Computed values

H_i–Mg_C in diamond (C) (charge 0, spin 1/2, about Cs symmetry, nucleus: C with 4 C at 1.47 to 1.56 Å, 1.47 Å from the atom with the most spin, mean of 2 alike) was studied in HSE, where its ¹³C hyperfine A-tensor eigenvalue closest to zero equals -7.26 MHz, its middle principal component of the carbon-13 HFC tensor (ordered by magnitude) equals -12.7 MHz, its ¹³C hyperfine tensor eigenvalue with the largest absolute value equals -14.1 MHz and its core contribution to A_iso(¹³C) equals -0.55 MHz. Within HSE, the point defect Os_Si in 4H-SiC (4H polytype, charge +2, spin 1, on the quasi-cubic site of Si, about C3v symmetry, nucleus: C with 4 Si at 1.88 to 1.89 Å, 4.8 Å from the atom with the most spin, mean of 3 alike) is found to have a ¹³C hyperfine A-tensor eigenvalue closest to zero of 0.78 MHz, a middle principal component of the carbon-13 HFC tensor (ordered by magnitude) of 0.79 MHz, a ¹³C hyperfine tensor eigenvalue with the largest absolute value of 2.55 MHz and a core contribution to A_iso(¹³C) of -0.44 MHz. Ta_Hf–C_O in monoclinic HfO2 (P2_1/c, monoclinic) (charge -2, spin 1/2, on the O site with 4 Hf at a mean 2.20 Å, about C1 symmetry, nucleus: C with 1 Ta at 2.03 Å and 3 Hf at 2.14 to 2.19 Å, part of the defect, 2.03 Å from the atom with the most spin) was studied in HSE, where its ¹³C hyperfine A-tensor eigenvalue closest to zero equals -7.92 MHz, its middle principal component of the carbon-13 HFC tensor (ordered by magnitude) equals -14.8 MHz, its ¹³C hyperfine tensor eigenvalue with the largest absolute value equals -17.8 MHz and its core contribution to A_iso(¹³C) equals 1.49 MHz.